Calculated properties

| Compound | Symmetry | Case | Method | Remark | Result |
|---|---|---|---|---|---|
| CH3OH(ads) → CH2OH(ads) + H(ads) on Ru(10-15) at a CO precoverage of 8.9 nm⁻² | - | slab area 1.35 × 10⁻¹⁴ cm² per cell | harmonic transition-state theory on r²SCAN+rVV10//rev-vdW-DF2 | the same calculation in rev-vdW-DF2 missed its lab check on clean surfaces' barriers; the barrier may be too high, as the path starts above the reactants' lowest state; the layer rearranges into a higher form than its reference, and a lower one may exist; the search may have missed a lower arrangement of the layer | log10 of the forward rate constant in s⁻¹ at 200 °C 6.5; log10 of the forward rate constant in s⁻¹ at 300 °C 7.5; log10 of the forward rate constant in s⁻¹ at 400 °C 8.3; log10(k_rev/s⁻¹) at 300 °C, per site at unit coverages 7.3 |
| α-Al2O3 | R-3c | C on O's site next to Y on Al's site, charge +1, spin 1/2, about C1 symmetry | r²SCAN on HSE06 geometries | a lower, rearranged state exists | total aluminum spin population 0.06 electrons; total carbon spin population 0.69 electrons; total oxygen spin population 0.20 electrons; total yttrium spin population 0.04 electrons |